Calculated properties

According to r2SCAN meta-GGA, a Ga atom (bonded to 4 O; 3.62 Å from the defect) at an O vacancy (charge +2; the missing O was bonded to 3 Ga; nearest metals Ga at 2.0 Å, Ga at 2.1 Å, Ga at 2.7 Å, Ga at 2.9 Å and Ga at 3.3 Å) in amorphous Ga-Zn mixed oxide with a molar Ga-to-Zn ratio of 5:1 (remark: such values missed their lab check; a learned potential made the glass; includes a lasting rearrangement of the glass) has a nuclear quadrupole coupling constant C_Q of ⁷¹Ga of 20.5 MHz and an EFG asymmetry parameter η of 0.64.

According to HSE06 hybrid DFT, iridium at the hafnium position in monoclinic hafnium dioxide (charge +2, spin 3/2, about C1 symmetry) (remark: the ground state is unsure) has a total spin-up minus spin-down population of the Hf atoms of 0.02 electrons, a total spin-up minus spin-down population of the Ir atoms of 1.64 electrons and a total spin-up minus spin-down population of the O atoms of 1.34 electrons.

According to one-shot HSE06 on r2SCAN+rVV10 orbitals and geometries, an isolated GeO2(001) slab of 6 cation planes built from the α-PbO2-like Pbcn phase (indexed on a 4.3 × 5.3 × 4.8 Å cell, 2×1 cell, with 2 HF taken up on each face per 46 Å² cell) (remark: not checked against measurements; sensitive to the arrangement of H; the k-mesh can miss a band edge) has a depth of the bulk conduction band minimum below the mean vacuum level of the two faces of 5.51 eV.

At the PBEsol on rescaled r2SCAN geometries level, the V_Si–S complex in tungsten silicide (I4/mmm) (S next to 5 W and 9 Si, including the vacancy's formation, S taken from S2 gas, removed Si referred to the pure element) (remark: not checked against measurements; vacancy energies converge slowly with the cell's size in this crystal) shows a solution energy E_sol excluding zero-point energy of 1.04 eV and an energy of solution corrected for zero-point vibrations using r2SCAN frequencies of 1.07 eV.

At the r2SCAN on HSE06 geometries level, the tin–hydrogen complex (Sn_{Ge}–H_{i}) in zinc-blende SiGe (an ordered alloy, charge 0, spin 1/2, about C3v symmetry, nucleus: Ge with 4 Si at 2.40 Å, 4.04 Å from the atom with the most spin, mean of 3 alike) (remark: this charge is never the stable one; sensitive to the k-mesh; rough, as it's sensitive to the k-mesh; the isotropic part lacks core polarization) shows a ⁷³Ge Fermi contact hyperfine interaction of -4.02 MHz and an anisotropic ⁷³Ge hyperfine coupling constant b (A∥ = a + 2b) of -1.52 MHz.

According to PBEsol ΔSCF on r2SCAN+rVV10 geometries, an O atom (in O2S; bonded to S) of reacted SO2 (turned into CH3O2S (with CH3 from the slab, on Si)) on α-cristobalite SiO2 (101) with a trimethylsiloxy grafting density of 2.4 nm⁻² and a surface OH density of 2.4 nm⁻² (coverage 0.61 per nm²) (remark: not checked against measurements; one of several forms of this termination; other products may be lower) has a ΔBE(O 1s) vs. O bonded to S in SO2(g) of -3.83 eV.

According to HSE06 hybrid DFT, a Si dangling bond (backed by two Si and one Ge, a centre of the Pb family) with added Cl near the interface of SiO2 on Si0.5Ge0.5(001) strained to Si (0.9 Å into the Si0.5Ge0.5 from interface 1) (remark: one site in one model) has a net spin polarization N↑ − N↓ in charge state 0 of 0.00 μB, a shortest bond length of the Cl atom, to Si, charge state 0 of 2.073 Å and a partial charge of the chlorine atom from intrinsic atomic orbitals, charge state 0 of -0.27 e.

At the HSE06 hybrid DFT level, C on Si's site near the interface of SiO2 on 4H-SiC(11-20) (2.3 Å into the 4H-SiC from interface 1, at a site bonded to 4 C) (remark: one site in one model) shows a net spin polarization N↑ − N↓ in charge state +1 of 1 μB, a length of the shortest bond formed by the C atom, with C, in the +1 charge state of 1.496 Å, a partial charge of the carbon atom from intrinsic atomic orbitals, charge state +1 of 0.19 e and a Hirshfeld spin population of the most spin-polarized atom, C, charge state +1 of 0.54 μB.

According to r2SCAN meta-GGA, Hf on Al's site next to interstitial H in wurtzite AlN (P63mc) (in its lowest form at each charge) (remark: not checked against measurements) has a P_min (q = -1, E_F at VBM), lowest principal value of the elastic dipole tensor P_ij (P > 0 for expansion) of 13.4 eV, a median eigenvalue of P_ij for q = -1 and E_F = E_v (positive = lattice expansion) of 18.7 eV and an elastic dipole tensor, max. principal value (q = -1, E_F at VBM, > 0 for expansion) of 20.3 eV.

At the r2SCAN with half a core hole level, an O atom (neighbours Ga at 1.84 Å (which has 4 O), Ga at 1.96 Å (5 O), In at 2.12 Å (5 O)) in amorphous In-Ga mixed oxide with a molar In-to-Ga ratio of 1:5 (defect-free, quenched sample 7, 1 eV broadening, energy scale calibrated to ZnO's measured peak) (remark: such values missed their lab check; a learned potential made the glass) shows an E_onset (O K-edge, σ = 0.25 Mb) of 532.09 eV, a centre of gravity of the oxygen K-edge X-ray absorption spectrum over 528–548 eV of 539.07 eV, a position of the 1st of 3 absorption peaks at the O K edge of 535.0 eV, an energy of the 2nd of 3 maxima in the oxygen K-edge X-ray absorption spectrum of 537.5 eV and a hν at O K-edge XAS peak 3 of 3 of 539.6 eV.

According to r2SCAN+rVV10//rev-vdW-DF2, the dissociation of adsorbed SiH3Cl into adsorbed SiH2Cl and H on the F-covered, Si-terminated Mo3Si(110) surface (17.7 F nm⁻²) (1.35 nm² cell) (remark: the same calculation in rev-vdW-DF2 missed its lab check on clean surfaces' barriers; the surface itself rearranges; the layer rearranges into a higher form than its reference, and a lower one may exist; it binds differently on the clean surface) has a TS energy shift, covered minus clean surface, gas-referenced of 4.51 eV.

According to r2SCAN+rVV10, a Zr atom (bonded to 4 Cl, and to 2 As and Ga of the surface) of intact adsorbed ZrCl4 on bare GaAs(110) (coverage 0.74 per nm²) has a shortest Zr–Cl bond of 2.33 Å, a max. Zr-Cl bond distance of 2.56 Å, a r(Zr_ads–As_surf) of 2.98 Å, a r(Zr_ads–Ga_surf) of 3.22 Å and a z − z(top heavy atom of the adsorbate-free surface) of 2.1 Å.

At the HISS level, oxygen-vacancy–chlorine complex near the interface of an amorphous HfO2 film on amorphous Al2O3 (0.1 Å into the amorphous Al2O3 from interface 1) (remark: one site in one model; shallow levels aren't counted; the passivant doesn't stay bonded at the defect; includes a wider rearrangement of the stack; its depth differs with its charge) shows a stable defect charge at E_F − E_V = 0, with E_V that of a-HfO2 of 3 e and a q(E_F = E_CBM), a-HfO2 of 1 e.

According to r2SCAN meta-GGA, Co on La's site in hexagonal La2O3 (P-3m1) has a nearest-neighbour Co–O distance, charge state 0 of 1.81 Å, a displacement of Co from the lattice site in charge state 0 of 0.76 Å, a nearest-neighbour Co–O distance, charge state -1 of 1.96 Å, a displacement of Co from the lattice site in charge state -1 of 0.82 Å, a nearest-neighbour Co–O distance, charge state -2 of 1.88 Å and a displacement of Co from the lattice site in charge state -2 of 1.06 Å.

According to r2SCAN meta-GGA, Ca on La's site next to Si on Al's site in rhombohedral LaAlO3 (R-3c) (charge 0) has a Bader charge of one O atom 3.9 Å from the defect center of -1.57 e, a Bader charge of one O atom 4.1 Å from the defect center of -1.56 e and a Bader charge of one O atom 4.3 Å from the defect center of -1.56 e.

At the r2SCAN meta-GGA level, an In atom (bonded to 5 O; 3.81 Å from the defect) at an O vacancy with one H 4.2 Å away (charge -1; as H on metal; the missing O was bonded to 1 Ga and 3 Zn; the metals nearest to the vacant site are Zn at 1.4 Å, Zn at 1.4 Å, Zn at 1.6 Å, Zn at 3.4 Å and Zn at 3.4 Å) in a-InGaZnO (In:Ga:Zn = 1:3:6) (remark: not checked against measurements; a learned potential made the glass; metals trap two of the electrons, and in HSE06 such forms are almost never as stable as charge +1; without the cell's charged background, about 0.2 eV higher per unit of positive charge; with the core hole its sign may differ) shows an initial-state In 1s core-level binding energy shift relative to the In average in the defect-free film of -0.25 eV and an In 1s binding energy shift in the initial-state approximation, relative to the same atom without the defect of 0.05 eV.